According to HSEsol, Be2ZnCd2SSe4 (Cm) (remark: doubtful: it includes the strain energy of another functional's geometry) has a mixing enthalpy with respect to Imm2 Be2Cd3SSe4 and Imm2 Be2Zn3SSe4 of 5.644 meV atom⁻¹.